Calculations on ZrTa2TiSi4 [Pmm2] with LDA yield a crystallographic density Dx of 8.235 g/cm³, a nearest-neighbor distance averaged over all atoms of 2.598 Å, an a of 3.585 Å, a lattice constant b of 7.553 Å, a lattice constant c of 4.567 Å and an average distance from the Ta site to its 6 nearest neighbors of 2.680 Å.